First-principles data

With DFT (LDA), we obtain for Ga2Te5 [#36] (remark: doubtful: it includes the strain energy of another functional's geometry) a formation enthalpy of -0.18 eV per atom.
Calculations on HfSc6GeN [#216] with MS-B86bl yield a formation enthalpy of -0.48 eV per atom.
Calculations on NiW7 [#139] with DFT-r2SCAN yield a formation enthalpy of 0.16 eV per atom.
Calculations on Al5NbW2 [#139] with DFT (LDA) yield a formation enthalpy of -0.13 eV per atom.
With MS-PBEl, we obtain for GeSi6C [R3m] (remark: doubtful: it includes the strain energy of another functional's geometry) a formation enthalpy of 0.24 eV per atom.
Calculations on Ga2Nb4GeC [#164] with rMS-RPBEl (remark: doubtful: it includes the strain energy of another functional's geometry) yield a formation enthalpy of -0.38 eV per atom.
Calculations on TaW4ZrN6 [P-6m2] with DFT-r2SCAN yield a formation enthalpy of -0.64 eV per atom.
Calculations on RhTaTi2 [#40] with DFT-r2SCAN yield a formation enthalpy of -0.42 eV per atom.